Computed values

PBE gives Al an electronic DOS in a window of about ±0.4 eV centered on the Fermi energy of 0.402 states/eV per atom.

LDA (VWN) predicts that an iodine atom occupying a tellurium lattice site (I_Te) (next to 3 W) in WTaTe4 (P-6m2, No. 187) (25% I) has an electronic DOS in a window of about ±0.4 eV centered on the Fermi energy of 0.846 states/eV per atom.

SevenNet-0 (machine-learned potential) gives a (11-20)-oriented surface of ZnCdMgO3 (P3m1, No. 156) (7.9 Å film) a surface energy per unit area of 1.25 J/m².

LDA gives Cr substituting for V in rutile VO2 (P42/mnm) (1 in 8) an electronic DOS in a window of about ±0.4 eV centered on the Fermi energy of 0.648 states/eV per atom, a spin polarization near EF of -9.32 %, a total magnetic moment per cell of 1.222 μ_B and a largest atomic spin magnetic moment of 1.789 μ_B.

r²SCAN predicts that epsilon-ZrH2 (I4/mmm, No. 139) has an electronic DOS in a window of about ±0.4 eV centered on the Fermi energy of 0.226 states/eV per atom.

HSE06@PBE gives a (001) film of MgS (about 10 Å thick, with Ca for the outermost Mg) a calculated lowest direct bandgap of 3.901 eV.

MACE-MPA-0 (machine-learned potential) gives SnGe3O8 (Pmmm, No. 47) a ΔEf of -1.74 eV atom⁻¹.

PBE predicts that AlInPSb (P3m1, No. 156) has a wavenumber of the lowest-lying optical phonon at the Brillouin zone centre (negative if imaginary) of 48.81 cm-1.